Calculations on KCr2Cl6 [P-31m] with r²SCAN+U+rVV10 yield a net magnetization of 0.35 T.
With HSE06, we obtain for K$_{2}$NiVS$_{4}$ [#70] a calculated smallest direct band-gap energy E$_{g}$,dir of 2.03 eV.
Calculations on Ga$_{2}$CrSbO$_{8}$ [#65] with r²SCAN+U yield an average chromium spin moment with its induced spin polarisation included of 1 Bohr magnetons.
With r²SCAN, we obtain for Sc$_{4}$GeCSb [#63] an average Bader charge of Sc of 1.56 e, an average Bader charge of Ge of -2.09 e, an average Bader charge of C of -2.27 e and an average Bader charge of Sb of -1.89 e.
Calculations on TlCdZrF$_{7}$ [#63] with HSE06 yield a calculated smallest direct band-gap energy E$_{g}$,dir of 6.40 eV, a calculated band gap with SOC of 6.19 eV and a calculated lowest direct bandgap including spin-orbit interaction of 6.19 eV.
With r²SCAN, we obtain for MgMnNiRh [#216] a nearest-neighbour bond length d(Mg–Ni) of 2.61 Å, a nearest-neighbour bond length d(Mn–Ni) of 2.61 Å and a nearest-neighbour bond length d(Mn–Rh) of 2.61 Å.
With r²SCAN+rVV10, we obtain for C$_{16}$H$_{13}$BrO$_{2}$ [#9] a nearest-neighbour bond length d(C–H) of 1.08 Å, a nearest-neighbour bond length d(C–O) of 1.36 Å, a shortest C–C distance of 1.37 Å and a nearest-neighbour bond length d(C–Br) of 1.91 Å.
With r²SCAN, we obtain for kappa-Hf$_{9}$W$_{4}$Fe a DOS at E$_{F}$ with SOC of 0.98 per eV per atom and an E$_{coh}$ (SOC) of 6.43 eV atom⁻¹.
Calculations on Sc$_{3}$Sn$_{7}$ [#65] with r²SCAN yield a DOS at E$_{F}$ with SOC of 0.35 per eV per atom.
With r²SCAN, we obtain for terbium rhodium silicide (TbRh2Si2) [I4/mmm] a ρλ product along the least favorable axis of 19.1 ×10⁻¹⁶ Ω m².
Calculations on Tl3SbSe3 [P213] with r²SCAN+rVV10 yield an energy offset between the first and second valence bands of 0.00 eV.
With r²SCAN+rVV10, we obtain for Sn$_{2}$Se$_{3}$ [#62] (remark: elastically unstable) a mass density of 5.64 g/cm³.
With r²SCAN, we obtain for CaAuZnAl$_{2}$ [#44] a DOS at E$_{F}$ with SOC of 0.39 per eV per atom.
Calculations on Ba$_{4}$GaBi [#15] with r²SCAN yield a ρλ product along the least favorable axis of 124 ×10⁻¹⁶ Ω m² and a degree of transport spin polarisation of 9 %.
Calculations on Mn$_{3}$Ni$_{5}$ [#65] with r²SCAN yield a mean Mn Bader volume of 10.6 Å^3 and a mean Ni Bader volume of 12.0 Å^3.
Calculations on Sb-121 Moessbauer spectrometry of Fr$_{2}$PtSb$_{2}$ [#63] with r²SCAN+rVV10 yield a Sb IS vs. InSb of 0.00 mm/s, a Sb quadrupole interaction eQV_zz of -9.84 mm/s, an electric field gradient V$_{zz}$ at Sb of 22.4 ×10²¹ V/m² and an electric field gradient asymmetry η at the antimony nucleus of 0.26.
With r²SCAN, we obtain for Pt$_{2}$ZrGa [#63] an electric field gradient V$_{zz}$ at Zr of 3.69 ×10²¹ V/m², an electric field gradient asymmetry η at the zirconium nucleus of 0.49, a Zr quadrupolar coupling magnitude of 15.7 MHz, a maximum zirconium nuclear quadrupole resonance (NQR) frequency of 4.52 MHz, an electric field gradient V$_{zz}$ at Ga of -3.00 ×10²¹ V/m² and an electric field gradient asymmetry η at the gallium nucleus of 0.88.
Calculations on ScNiSi$_{2}$ [#71] with r²SCAN yield an ε$_{2}$ at 3 eV excluding the intraband (Drude) term of 18 and an ε$_{2}$ at 5 eV excluding the intraband (Drude) term of 10.
Calculations on CaAg$_{5}$F$_{8}$ [#82] with r²SCAN yield a nearest-neighbour bond length d(Ag–F) of 2.14 Å and a nearest-neighbour bond length d(Ca–F) of 2.25 Å.
Calculations on Zn$_{7}$Al [#139] with r²SCAN yield an unscreened plasma frequency of 11.19 eV, a v$_{F}$,rms of 15.5 ×10⁵ m/s, a resistivity–mean free path product (ρλ) of 6.24 ×10⁻¹⁶ Ω m², a lowest plasma frequency ω$_{p}$ of 10.82 eV, a highest plasma frequency ω$_{p}$ in any direction of 11.37 eV and a resistivity–mean free path product along the best axis of 6.09 ×10⁻¹⁶ Ω m².
With r²SCAN, we obtain for K$_{2}$BrF$_{8}$ [#12] a net magnetic moment μ of 0.09 Bohr magnetons per atom.
With r²SCAN, we obtain for Ba$_{2}$ZnIn [#123] a hyperbolic bandwidth of 0.00 eV and a mean imaginary dielectric constant ε₂ due to interband transitions at wavelengths of 800 to 2500 nm of 32.
With r²SCAN, we obtain for TiFePd$_{2}$ [#123] an electric field gradient V$_{zz}$ at Pd of -4.93 ×10²¹ V/m², an electric field gradient asymmetry η at the palladium nucleus of 0.47, a Pd quadrupolar coupling magnitude of 78.6 MHz and a maximum palladium nuclear quadrupole resonance (NQR) frequency of 22.7 MHz.
Calculations on MgMnN2 [R-3m] with r²SCAN yield a Mn quadrupolar coupling magnitude of 2.97 MHz, a maximum manganese nuclear quadrupole resonance (NQR) frequency of 0.834 MHz, an electric field gradient V$_{zz}$ at N of -0.79 ×10²¹ V/m², an electric field gradient asymmetry η at the nitrogen nucleus of 0.11, a N quadrupolar coupling magnitude of 0.390 MHz and a maximum nitrogen nuclear quadrupole resonance (NQR) frequency of 0.303 MHz.